SnHg3S4 (Amm2, no. 38) by DFT-PBEsol → formation energy from the elements -0.14 eV per atom
Fe7Ir (I4/mmm, no. 139) by SevenNet-0 (machine-learned potential) → lowest optical-branch frequency at the BZ center (negative for an imaginary mode) 59.37 cm-1
RbMnBi (P4/nmm, no. 129) by r2SCAN+rVV10 → volume 33.0 Å3/atom
Au (Fm-3m), +1.2% uniaxial strain along [110] by MS1 → DOS near E_F (about ±0.2 eV) 0.281 states/eV per atom, average electron speed at the Fermi level 13.51 10⁵ m/s